Calculated properties

Within r²SCAN+U, NiSeO$_{4}$ (C2/c, #15) is found to have a first-neighbor distance r(Se–O) of 1.65 Å and a first-neighbor distance r(Ni–O) of 1.99 Å.